Compound  Theory  Remark  Electron barrier [eV]  Hole barrier [eV]
monolayer PtS2 on TiN(110)  r2SCAN+rVV10 with HSE06 band edges  the sheet didn't stay whole; this method failed a lab check: a barrier's change between two contacts, against spectra  1.12  1.53
Pnma PtSi(011) on P63/mmc YCuO2(10-10)  r2SCAN+rVV10 with HSE06 band edges  this method failed a lab check: a barrier's change between two metals on one substrate  1.50  2.43